Crystal	Symmetry	System	Method	Remark	Surface energy [J/m²]
Zr-Sn compound Zr5Sn4	P6_3/mcm, No. 193	(0001) surface	DFT (r2SCAN)	-	1.53
TlAs (thallium arsenide)	P4/nmm, No. 129	(112) surface	r²SCAN+rVV10	perhaps lowered by a distortion	0.30
PtGe2 (platinum germanide)	Pnnm, No. 58	(110) surface	DFT-PBEsol	-	1.00
NiRhGe2 (nickel rhodium germanide)	Pmc2_1, No. 26	(110) surface, non-spin-polarized	DFT (r2SCAN)	-	1.41
Ca-Pt-Zn compound CaPtZn2	Cmcm, No. 63	(170) surface	DFT (r2SCAN)	-	0.91
Sc5Si4 (scandium silicide)	Cmce, No. 64	(201) surface	DFT (r2SCAN)	-	1.47
Mn4Sb3Te	P-6m2	(10-10) surface	DFT (r2SCAN)	-	0.66
Sc6CdTe2	P-62m	(10-10) surface	r²SCAN+rVV10	-	1.09
Ta2V3Mn	R-3m	(10-11) surface, no spin	DFT-PBEsol	-	3.41
Hf3P (hafnium phosphide)	P4_2/n, No. 86	(121) surface	DFT (r2SCAN)	-	2.14
Ru-Nb-Al compound Ru2NbAl	Fm-3m, No. 225	(111) surface	DFT (r2SCAN)	-	3.33
Ba3SiO5	I4/mcm, No. 140	(301) surface	r²SCAN+rVV10	may be polar	1.06
jeppeite (K2Ti6O13)	C2/m, No. 12	(010) surface	DFT (r2SCAN)	-	0.83
ScWSi (scandium tungsten silicide)	P-62m, No. 189	(21-30) surface	DFT (LDA)	-	2.44
Zr2AlC MAX phase	P63/mmc	(20-21) surface	DFT (LDA)	-	2.03
SrZr5O11 (strontium zirconium oxide)	P2_1/c, No. 14	(001) surface	DFT (r2SCAN)	-	1.17
Sc3Ga2Ge3	I4cm	(100) surface	DFT (r2SCAN)	-	1.01
Ba3Al2Si2 (barium aluminum silicide)	Immm, No. 71	(001) surface	DFT (r2SCAN)	-	0.32
Nb-W-Mo compound Nb2W3Mo2	R-3m, No. 166	(21-37) surface	DFT (r2SCAN)	-	3.32
tetragonal scheelite BiVO4	I4_1/a, No. 88	(112) surface	DFT (r2SCAN)	-	0.52
Y6RuO12	R-3	(21-31) surface	DFT (r2SCAN)	-	0.91
Sm2Rh3Ge (samarium rhodium germanide)	R-3m, No. 166	(20-25) surface	DFT (r2SCAN)	-	1.47
Ba4IrO6 (barium iridium oxide)	R-3c, No. 167	(02-21) surface	r²SCAN+rVV10	-	0.95
Zr5Sb3S	P6_3/mcm, No. 193	(10-12) surface	r²SCAN+rVV10	-	1.37